At the optB88-vdW+U+SOC level, VMnF<sub>6</sub> (R-3, rhombohedral) (remark: not the ground state) shows a N(E) within ~0.2 eV of E<sub>F</sub> of 0.662 states/eV per atom, a largest atomic spin magnetic moment of 4.651 Bohr magnetons and a largest magnitude of the atomic orbital moment μ<sub>L</sub> of 0.005 Bohr magnetons. According to HSE03, Co3Ga2Ge2 (Immm) has a N(E) within ~0.2 eV of E<sub>F</sub> of 0.316 states/eV per atom. At the r2SCAN+rVV10 level, Zr<sub>2</sub>TiRh (P4/mmm, tetragonal) shows a N(E) within ~0.2 eV of E<sub>F</sub> of 1.227 states/eV per atom and an average v<sub>F</sub> of 2.652 10⁵ m/s. According to HSE, MoP<sub>2</sub> (C2/m, monoclinic) ((001) biaxial strain, ε = +1.5%) has a N(E) within ~0.2 eV of E<sub>F</sub> of 0.147 states/eV per atom, a strain energy of 7.902 meV per atom and a half-trace of the in-plane stress tensor (compression negative) of 5.702 GPa. According to GGA-PBEsol, MgSc<sub>2</sub>Pd<sub>3</sub> (P4/mmm, tetragonal) (remark: doubtful) has a N(E) within ~0.2 eV of E<sub>F</sub> of 0.487 states/eV per atom. According to MS-PBEl, AgLaPt (P4/nmm, tetragonal) has a N(E) within ~0.2 eV of E<sub>F</sub> of 0.444 states/eV per atom. According to BEEF-vdW, SrPtZn<sub>2</sub> (R-3m, rhombohedral) (same cell size and shape as SrPtAl<sub>2</sub>) has a N(E) within ~0.2 eV of E<sub>F</sub> of 0.483 states/eV per atom and an average v<sub>F</sub> of 5.641 10⁵ m/s. At the GGA-PBEsol level, Mn<sub>2</sub>OsSi (Pmmm, orthorhombic) ((100) biaxial strain, ε = +1.2%) (remark: doubtful) shows a N(E) within ~0.2 eV of E<sub>F</sub> of 0.528 states/eV per atom, an average v<sub>F</sub> of 2.656 10⁵ m/s, an electron spin polarization in an energy window around E<sub>F</sub> of 81.84 %, a largest atomic spin magnetic moment of 2.708 Bohr magnetons, a strain energy of 4.121 meV per atom and a half-trace of the in-plane stress tensor (compression negative) of 4.819 GPa.